Q: What does HISS give for a neutral Zr vacancy (site 1 of 2) in Zr3Cr2N5 (space group C2/m) (30-atom cell)?
A: The net magnetic moment of the simulation cell (spin only) is 13.01 μ_B and the largest local spin magnetic moment μ_spin is 2.584 μ_B.

Q: What does vdW-DF2 give for an Ir-for-Ti substitution in LiNbO3-type zinc metatitanate (space group R3c, #161) (1 in 8)?
A: The net magnetic moment of the simulation cell (spin only) is 1 μ_B.

Task: estimate the r2SCAN meta-GGA result for a N-for-O substitution (5-fold site) in MgLa2TiO6 (space group C2/m, #12) (1 in 18).
Answer: net magnetic moment of the simulation cell (spin only) 1 μ_B and largest local spin magnetic moment μ_spin 0.660 μ_B

Task: estimate the GAM result for a neutral H vacancy defect (2-fold site) in K2AlH5 (space group P4/mmm, #123) (32-atom cell).
Answer: net magnetic moment of the simulation cell (spin only) 1 μ_B and largest local spin magnetic moment μ_spin 0.043 μ_B